DD-r2SCAN run on 4H-SiC (P63mc), Ca on Si's site, on the quasi-cubic site of Si, net spin 1 μB at charge -1 and 0 μB at charge -2 (remark: such values missed their lab check) finished: vertical photoluminescence energy for electron capture at charge -1 = 1.28 eV, vertical photoionisation energy for electron release from charge state -2 = 2.19 eV, vertical PL energy, valence band hole captured by the defect at q = -2 = 1.31 eV, vertical hole photoionization energy of the defect in charge state -1 = 2.23 eV
HISS run on rutile TiO2 (P42/mnm), Ag on Ti's site, net spin 0 μB at charge -1 and 1 μB at charge -2, in a metastable form at charge -2 (remark: the spin is unsure; a lower electronic state was found; depends on the cell's size; the host also self-traps holes; such values missed their lab check) finished: vertical PL energy, valence band hole captured by the defect at q = -2 = 0.30 eV, vertical hole photoionization energy of the defect in charge state -1 = 2.78 eV
HSE run on alpha-Al2O3 (R-3c), interstitial Ir, net spin 1 μB at charge 0 and 0 μB at charge -1, in a metastable form at charge 0 (remark: one charge is never the lowest (negative U); such energies were too low in their lab check) finished: vertical photoluminescence energy for electron capture at charge 0 = 1.46 eV, vertical photoionisation energy for electron release from charge state -1 = 4.74 eV, vertical PL energy, valence band hole captured by the defect at q = -1 = 3.37 eV, vertical hole photoionization energy of the defect in charge state 0 = 6.66 eV
HSE run on alpha-quartz SiO2, Os(Si) center, N↑ − N↓ equivalent to 1 μB at q = +1 and 0 μB at q = 0 (remark: the spin is unsure; such energies were too low in their lab check) finished: vertical photoluminescence energy for electron capture at charge +1 = 3.52 eV, vertical photoionisation energy for electron release from charge state 0 = 5.78 eV, vertical PL energy, valence band hole captured by the defect at q = 0 = 2.04 eV, vertical hole photoionization energy of the defect in charge state +1 = 4.30 eV
DD-r2SCAN run on monoclinic HfO2 (P21/c), Cr on Hf's site, net spin 3 μB at charge -1 and 4 μB at charge -2 (remark: the host also self-traps holes; such values missed their lab check) finished: vertical PL energy, valence band hole captured by the defect at q = -2 = 2.86 eV, vertical hole photoionization energy of the defect in charge state -1 = 6.44 eV
HISS run on wurtzite AlN, C(i) center, N↑ − N↓ equivalent to 0 μB at q = +4 and 1 μB at q = +3 (remark: one charge is never the lowest (negative U); the same atoms are lower as another defect; an unsure charge correction; such values missed their lab check) finished: vertical photoluminescence energy for electron capture at charge +4 = 3.60 eV, vertical photoionisation energy for electron release from charge state +3 = 6.55 eV, vertical PL energy, valence band hole captured by the defect at q = +3 = 0.07 eV, vertical hole photoionization energy of the defect in charge state +4 = 3.02 eV
HISS run on ZnGaInO4 (P2/m, No. 10), Li(Zn) center, cation-ordered cell, M = 2 μB at charge +1, M = 1 μB at charge 0 (remark: such values missed their lab check) finished: vertical photoluminescence energy for electron capture at charge +1 = 1.91 eV, vertical hole photoionization energy of the defect in charge state +1 = 2.14 eV
HSE run on beta-Si3N4, N(i) center, μ_tot(q = 0) = 1 μB, μ_tot(q = -1) = 0 μB, q = 0 in a metastable atomic configuration (remark: such energies were too low in their lab check) finished: vertical photoluminescence energy for electron capture at charge 0 = 2.27 eV, vertical photoionisation energy for electron release from charge state -1 = 5.42 eV, vertical PL energy, valence band hole captured by the defect at q = -1 = 0.35 eV, vertical hole photoionization energy of the defect in charge state 0 = 3.50 eV
HISS run on B4 ZnO, Ag(Zn) center, N↑ − N↓ equivalent to 2 μB at q = +1 and 1 μB at q = 0 (remark: such values missed their lab check) finished: vertical photoluminescence energy for electron capture at charge +1 = 2.26 eV, vertical hole photoionization energy of the defect in charge state +1 = 1.20 eV
HSE run on diamond cubic Si (Fd-3m), Sb on Si's site next to interstitial Cl, net spin 1 μB at charge +1 and 0 μB at charge 0, in a metastable form at charge 0 (remark: one charge is never the lowest (negative U); the pair isn't bound at some charges; such energies were too low in their lab check) finished: vertical photoluminescence energy for electron capture at charge +1 = 0.10 eV, vertical photoionisation energy for electron release from charge state 0 = 0.63 eV, vertical PL energy, valence band hole captured by the defect at q = 0 = 0.51 eV, vertical hole photoionization energy of the defect in charge state +1 = 1.04 eV
r²SCAN run on HfZrO4 (Pc), W on Hf's site, net spin 2 μB at charge 0 and 3 μB at charge -1 (remark: the host also self-traps holes; such energies were too low in their lab check) finished: vertical PL energy, valence band hole captured by the defect at q = -1 = 2.70 eV
HSE run on β-Ga2O3, As(O) center, 4-coordinate O site, mean O–Ga bond length 2.01 Å, spin-only moments 0 μB (charge +3) and 1 μB (charge +2), charge +2 in a higher-lying local minimum (remark: it has rearranged away from the named sites; one charge is never the lowest (negative U); the host also self-traps holes; such energies were too low in their lab check) finished: vertical PL energy, valence band hole captured by the defect at q = +2 = 1.60 eV
HISS run on hexagonal La2O3 (P-3m1), vacancy of O, on the O site with 6 La neighbours at a mean 2.73 Å, net spin 1 μB at charge +1 and 0 μB at charge 0 (remark: such values missed their lab check) finished: vertical photoluminescence energy for electron capture at charge +1 = 0.52 eV, vertical photoionisation energy for electron release from charge state 0 = 1.88 eV
HSE run on zinc-blende SiGe (F-43m, No. 216), B(i) center, ordered alloy, total magnetic moment 1 μB for q = 0 and 0 μB for q = -1, metastable configuration for q = 0 (remark: one charge is never the lowest (negative U); such energies were too low in their lab check) finished: vertical photoluminescence energy for electron capture at charge 0 = 0.29 eV, vertical photoionisation energy for electron release from charge state -1 = 0.86 eV, vertical PL energy, valence band hole captured by the defect at q = -1 = 0.24 eV, vertical hole photoionization energy of the defect in charge state 0 = 0.81 eV
HSE run on monoclinic ZrO2, In(Zr) center, N↑ − N↓ equivalent to 2 μB at q = +1 and 1 μB at q = 0 (remark: the same atoms are lower as another defect; such energies were too low in their lab check) finished: vertical photoluminescence energy for electron capture at charge +1 = 3.65 eV
DD-r2SCAN run on zinc-blende InP (F-43m, No. 216), Ga(P) center, N↑ − N↓ equivalent to 2 μB at q = 0 and 1 μB at q = -1 (remark: the spin is unsure; such values missed their lab check) finished: vertical photoluminescence energy for electron capture at charge 0 = 0.41 eV, vertical photoionisation energy for electron release from charge state -1 = 0.91 eV, vertical PL energy, valence band hole captured by the defect at q = -1 = 0.57 eV, vertical hole photoionization energy of the defect in charge state 0 = 1.07 eV
HSE run on bixbyite In2O3 (Ia-3), vacancy of O next to a vacancy of O, net spin 1 μB at charge +3 and 0 μB at charge +2, in a metastable form at charge +3 (remark: one charge is never the lowest (negative U); the pair isn't bound at some charges; such energies were too low in their lab check) finished: vertical photoluminescence energy for electron capture at charge +3 = 0.73 eV, vertical photoionisation energy for electron release from charge state +2 = 2.05 eV
r²SCAN run on zinc-blende GaAs (F-43m), Ni on Ga's site, net spin 2 μB at charge -1 and 1 μB at charge -2 (remark: one charge would lose its carrier to a band; such energies were too low in their lab check) finished: vertical PL energy, valence band hole captured by the defect at q = -2 = 0.94 eV
DD-r2SCAN run on CuAu-type GaInAs2, As(In) center, N↑ − N↓ equivalent to 0 μB at q = +2 and 1 μB at q = +1 (remark: such values missed their lab check) finished: vertical photoluminescence energy for electron capture at charge +2 = 0.15 eV, vertical photoionisation energy for electron release from charge state +1 = 0.49 eV, vertical PL energy, valence band hole captured by the defect at q = +1 = 0.16 eV, vertical hole photoionization energy of the defect in charge state +2 = 0.50 eV